Within HSE, a Si vacancy near the interface of SiO2 on relaxed Si0.5Ge0.5(001) (8.9 Å into the Si0.5Ge0.5 from interface 2, at a site bonded to 2 Ge + 2 Si) (remark: one site in one model; this method missed its lab check) is found to have an isotropic Si-29 hyperfine coupling of the atom with the most spin (charge state 0) of -170.3 MHz.

a Si monovacancy near the interface between Si₂N₂O and Si(001) (0.9 Å into the Si from interface 1, at a site bonded to 2 N + 2 Si) was studied in HSE (remark: one site in one model; the carrier is trapped on other atoms nearby; its rebonding leaves an atom further out short of a bond; this method missed its lab check), where its isotropic Si-29 hyperfine coupling of the atom with the most spin (charge state +1) equals -236.8 MHz.

Within HSE, a missing O atom near the SiO₂-on-4H-SiC interface on the polar faces (model 3) (1.1 Å into the amorphous SiO2 from interface 1, the Si face, (0001), of 4H-SiC against SiO2, at a site bonded to 2 Si) (remark: one site in one model; this method missed its lab check) is found to have an isotropic Si-29 hyperfine coupling of the atom with the most spin (charge state -1) of -947.4 MHz.

an O vacancy near the interface of amorphous SiO2 on β-Ga2O3(010) (3.1 Å into the amorphous SiO2 from interface 1, at a site bonded to 2 Si) was studied in HSE (remark: one site in one model; this method missed its lab check), where its isotropic Si-29 hyperfine coupling of the atom with the most spin (charge state +1) equals -358.0 MHz.